* SnMn3VTi [P3m1]: r2SCAN meta-GGA site magnetic moment (max.) 3.28 μB, magnetization 0.69 T, unsigned degree of spin polarisation at EF 25 %
* Ti3CrSe6S2 [C2/m], orbitals: Cr S Se Ti: r²SCAN+rVV10 Ti s fraction of N(EF) for the isolated layer 0.00 %, proportion of titanium d states in the Fermi-level density of states of the isolated monolayer 21 %